First-principles data

Zr2Ni2Au (space group P4/mbm) was studied in EAM (force field) (remark: doubtful: it relaxed to a cell whose proportions differ from the given one's by over 8%), where its volume equals 16.9 A^3/atom.

Within GGA-PBEsol, Mg1 Pd3 Sc1 Y1 (space group I4/mmm) is found to have a volume of 18.0 A^3/atom.

Sr2Au3Ga6 (space group P-62m) was studied in GGA-PBEsol, where its volume equals 20.9 A^3/atom.

Ba1 Ca1 Zn1 (space group I4mm) was studied in r²SCAN, where its volume equals 36.3 A^3/atom.

Within GGA-PBEsol, Cu2CdGeSSe3 (space group Cm) is found to have a volume of 21.8 A^3/atom.

Au2 Sb1 Sr2 (space group P4/mbm) was studied in LDA, where its volume equals 26.1 A^3/atom.

Al2 Ca3 Tl4 (space group C2/m) was studied in GGA-PBEsol, where its volume equals 25.5 A^3/atom.

Ga1 In2 N1 Sb2 (space group P3m1) was studied in GGA-PBEsol, where its volume equals 25.6 A^3/atom.

Within r2SCAN+D3(BJ), Au1 O4 P1 (space group C2/c) is found to have a volume of 13.5 A^3/atom.

Cu1 Te2 Ti6 (space group P-62m) was studied in PET-MAD-S 1.6 (machine-learned potential), where its volume equals 17.6 A^3/atom.

Within SevenNet-0 (machine-learned potential), In2 Mg6 Zn1 (space group P-62m) is found to have a volume of 22.1 A^3/atom.

Within HSE, Al5 As4 Ga2 In1 Sb4 (space group P1) is found to have a volume of 27.3 A^3/atom.